First-principles data

DFT-r2SCAN run on Hf12C8Sb8Te [R3m] finished: magnetic moment = 0.00 Bohr magnetons per atom